First-principles data

* Ac3FeAl2O9 (space group P-3m1): HSE calculated Eg (direct) 3.69 eV, calculated density 8.80 g/cm^3, ΔE vs. competing phases 12 meV atom⁻¹
* Cs3RbTlAl3S8 (space group Cc): HSE calculated Eg (direct) 2.76 eV, calculated energy gap including spin-orbit interaction 2.75 eV